Simulation summary

| formula | case | method | ECN of Mn | mean bond distance of Mn to its bonded neighbours [angstrom] | ECN of Hf | mean bond distance of Hf to its bonded neighbours [angstrom] | ECN of Zr | mean bond distance of Zr to its bonded neighbours [angstrom] |
|---|---|---|---|---|---|---|---|---|
| polar o-Hf$_{0.5}$Zr$_{0.5}$O$_{2}$ with 9.38% of the cations replaced by Mn and 4.69% of the O sites left vacant as compensation | stress-free, Zr$_{15}$Hf$_{14}$Mn$_{3}$O$_{61}$ SQS supercell, one configuration | r2SCAN+rVV10 | 5.2 | 2.155 | 6.4 | 2.116 | 6.6 | 2.140 |